First-principles data

Calculations on thermal ALD of ruthenium on (0001)-oriented ruthenium by sequential exposure to Ru(acac)2(CO)2 and NH3 (doses: 10 Pa for 2 s then 100 Pa for 10 s, with 5 s purges, acac: acetylacetonate) with a mean-field microkinetic model on optB88-vdW//rev-vdW-DF2 (worse than guessing on published processes) (remark: this model missed its lab check; the model has no sink for the precursor's carbon, so any that stays limits growth; no growth of Ru, with solid C favoured; that may be false, as this functional puts deposition too far uphill) yield a net Ru GPC at 100 °C of 0.00 atoms/nm², a net Ru GPC at 200 °C of 0.00 atoms/nm² and a net Ru GPC at 300 °C of 0.035 atoms/nm².